Computed values

Task: estimate the r2SCAN result for orthorhombic Sc3Au4Zn2 [Amm2].
Answer: bulk modulus B 110 GPa

Q: What does r2SCAN give for Tc3Pd [P63/mmc]?
A: The bulk modulus B is 275 GPa.